Calculated properties

Crystal & Symmetry & System & Method & Remark & Result \\
\hline
Ca2PtAu3 & R-3m & - & PET-OMat-S (machine-learned potential) & - & formation energy -0.7 eV per atom \\
hexagonal mercury oxide & - & - & r2SCAN+D3(BJ) & - & lowest optical phonon at the zone centre (negative if imaginary) 39.79 cm⁻¹; lattice thermal conductivity across the c axis at 300 K 1.527 W/(m K) \\
Zr2TiAu & P42/mmc & - & PET-MAD-S 1.6 (machine-learned potential) & - & formation energy -0.3 eV per atom \\
AlBAs2 & R3m & +1% biaxial strain in the (0001) plane & DFT-LDA & - & energy relative to the unstrained cell 2.113 meV/atom; mean in-plane stress, positive in tension 1.904 GPa \\
BrClH2Na4O2 & Pm & - & r2SCAN+D3(BJ) & - & formation energy -1.7 eV per atom \\
H2NNa & Pmmn & - & r2SCAN+D4 & - & lowest optical phonon at the zone centre (negative if imaginary) -64.46 cm⁻¹; mean electronic relative permittivity 2.708; long-wavelength refractive index (mean over directions) 1.646 \\
HgMg3Te4 & P-43m & +3% strain applied along the [001] axis & r2SCAN meta-GGA & - & volume 34 Å³ per atom \\
Al2As2InP & Cm & - & r2SCAN meta-GGA & - & lowest optical phonon at the zone centre (negative if imaginary) 76.02 cm⁻¹; mean lattice thermal conductivity at 300 K 23.82 W/(m K); mean lattice thermal conductivity at 300 K with a single isotope of each element 23.86 W/(m K) \\
Ga2GeTe & I-42d & - & DFT-LDA & - & electron effective mass 0.02 electron masses \\
GePd4Si3 & Pm & - & r2SCAN meta-GGA & without LO-TO splitting & highest zone-center phonon 366 cm⁻¹ \\
AuZn2 & C2/m & - & HSE06 hybrid DFT & - & formation energy -0.2 eV per atom \\
CaSc2Se4 & I422 & - & optB88-vdW & - & theoretical smallest direct gap 1.122 eV \\
P2Se5 & Fdd2 & - & GW (G₀W₀@r2SCAN) & - & theoretical smallest direct gap 2.528 eV \\
Au2BaSeSiTe3 & P1 & - & HSE06 hybrid DFT & - & volume 33 Å³ per atom \\
ZnGa2SeSTe2 & P1 & - & PBEsol+U & - & electron effective mass 0.14 electron masses \\
Ni2PdS4 & Cmmm & at 3 gigapascals & PBEsol+DMFT & - & largest lasting moment of a d shell in the paramagnet 0.249 μB; largest instantaneous moment of a d shell 1.113 μB; mass enhancement of the quasiparticles 1.466 \\